ZnMgOx glass (Zn:Mg = 74:26) / r2SCAN+rVV10 (remark: a learned potential made the glass) / average Mg Born effective charge Z* 1.97 e / average O Born effective charge Z* -2.00 e / average Zn Born effective charge Z* 2.01 e
Te0.3S0.25Se0.25Ge0.2 glass / r2SCAN+rVV10 (remark: a learned potential made the glass) / average Ge Born effective charge Z* 2.65 e / average S Born effective charge Z* -1.49 e / average Se Born effective charge Z* -1.07 e / average Te Born effective charge Z* 0.37 e
amorphous Al56Nb44 oxide / r2SCAN+rVV10 (remark: a learned potential made the glass) / average Al Born effective charge Z* 3.15 e / average Nb Born effective charge Z* 5.28 e / average O Born effective charge Z* -2.11 e
silicon aluminum oxynitride glass (Si0.52Al0.48O1.369N0.261) / r2SCAN+rVV10 (remark: a learned potential made the glass) / average Al Born effective charge Z* 2.77 e / average N Born effective charge Z* -2.06 e / average O Born effective charge Z* -1.78 e / average Si Born effective charge Z* 3.18 e
silicon lanthanum oxynitride glass (Si0.78La0.22O1.046N0.563) / r2SCAN+rVV10 (remark: a learned potential made the glass) / average La Born effective charge Z* 3.95 e / average N Born effective charge Z* -2.29 e / average O Born effective charge Z* -1.98 e / average Si Born effective charge Z* 3.20 e
amorphous Si50B45K5 oxide / r2SCAN+rVV10 (remark: a learned potential made the glass; the cells have voids) / average B Born effective charge Z* 2.21 e / average K Born effective charge Z* 1.20 e / average O Born effective charge Z* -1.57 e / average Si Born effective charge Z* 3.23 e
Si0.55K0.23Mg0.22Ox glass / r2SCAN+rVV10 (remark: a learned potential made the glass) / average K Born effective charge Z* 1.18 e / average Mg Born effective charge Z* 1.93 e / average O Born effective charge Z* -1.63 e / average Si Born effective charge Z* 3.00 e
silicon calcium oxynitride glass (Si0.91Ca0.09O1.586N0.216) / r2SCAN+rVV10 (remark: a learned potential made the glass; the cells have voids) / average Ca Born effective charge Z* 2.34 e / average N Born effective charge Z* -1.94 e / average O Born effective charge Z* -1.69 e / average Si Born effective charge Z* 3.17 e
ZrSiOx glass (Zr:Si = 53:47) / r2SCAN+rVV10 (remark: a learned potential made the glass) / average O Born effective charge Z* -2.09 e / average Si Born effective charge Z* 3.51 e / average Zr Born effective charge Z* 4.77 e
La0.61Ti0.39Ox glass / r2SCAN+rVV10 (remark: a learned potential made the glass) / average La Born effective charge Z* 4.25 e / average O Born effective charge Z* -2.53 e / average Ti Born effective charge Z* 4.33 e
amorphous Si67Ca33 oxynitride with 18% N / r2SCAN+rVV10 (remark: a learned potential made the glass) / average Ca Born effective charge Z* 2.38 e / average N Born effective charge Z* -2.12 e / average O Born effective charge Z* -1.81 e / average Si Born effective charge Z* 3.10 e
yttrium aluminum oxide glass (Al/(Y+Al) = 0.19) / r2SCAN+rVV10 (remark: a learned potential made the glass) / average Al Born effective charge Z* 2.66 e / average O Born effective charge Z* -2.32 e / average Y Born effective charge Z* 3.67 e
Zn0.74Si0.14In0.12Ox glass / r2SCAN+rVV10 (remark: a learned potential made the glass) / average In Born effective charge Z* 3.12 e / average O Born effective charge Z* -1.97 e / average Si Born effective charge Z* 3.21 e / average Zn Born effective charge Z* 2.09 e
amorphous Ge21Te51Se28 / r2SCAN+rVV10 (remark: a learned potential made the glass) / average Ge Born effective charge Z* 2.38 e / average Se Born effective charge Z* -1.59 e / average Te Born effective charge Z* -0.10 e
silicon calcium boron yttrium oxynitride glass (Si0.5Ca0.27B0.14Y0.09O0.824N0.527) / r2SCAN+rVV10 (remark: a learned potential made the glass) / average B Born effective charge Z* 1.85 e / average Ca Born effective charge Z* 2.41 e / average N Born effective charge Z* -2.23 e / average O Born effective charge Z* -1.95 e / average Si Born effective charge Z* 3.11 e / average Y Born effective charge Z* 3.63 e
Ti0.61Bi0.39Ox glass / r2SCAN+rVV10 (remark: a learned potential made the glass) / average Bi Born effective charge Z* 4.54 e / average O Born effective charge Z* -2.71 e / average Ti Born effective charge Z* 5.12 e
Ta0.79Si0.12La0.09Ox glass / r2SCAN+rVV10 (remark: a learned potential made the glass) / average La Born effective charge Z* 4.38 e / average O Born effective charge Z* -2.41 e / average Si Born effective charge Z* 3.93 e / average Ta Born effective charge Z* 6.04 e
silicon oxynitride glass (SiO1.286N0.476) / r2SCAN+rVV10 (remark: a learned potential made the glass) / average N Born effective charge Z* -2.05 e / average O Born effective charge Z* -1.74 e / average Si Born effective charge Z* 3.20 e
amorphous Si oxynitride with 49% N / r2SCAN+rVV10 (remark: a learned potential made the glass) / average N Born effective charge Z* -2.17 e / average O Born effective charge Z* -1.85 e / average Si Born effective charge Z* 3.22 e
amorphous Ge46Se54 / r2SCAN+rVV10 (remark: a learned potential made the glass) / average Ge Born effective charge Z* 2.20 e / average Se Born effective charge Z* -1.87 e
Al0.67Zr0.27Nb0.06Ox glass / r2SCAN+rVV10 (remark: a learned potential made the glass) / average Al Born effective charge Z* 2.91 e / average Nb Born effective charge Z* 5.46 e / average O Born effective charge Z* -2.13 e / average Zr Born effective charge Z* 4.82 e
TiSiHfOx glass (Ti:Si:Hf = 67:21:12) / r2SCAN+rVV10 (remark: a learned potential made the glass) / average Hf Born effective charge Z* 5.30 e / average O Born effective charge Z* -2.38 e / average Si Born effective charge Z* 3.97 e / average Ti Born effective charge Z* 4.90 e
amorphous Sb30Te38Se32 / r2SCAN+rVV10 (remark: a learned potential made the glass) / average Sb Born effective charge Z* 3.61 e / average Se Born effective charge Z* -2.43 e / average Te Born effective charge Z* -0.77 e
an amorphous solid of 25.0% Na2O, 75.0% SiO2 by moles / r2SCAN+rVV10 (remark: a learned potential made the glass) / average Na Born effective charge Z* 1.06 e / average O Born effective charge Z* -1.59 e / average Si Born effective charge Z* 3.01 e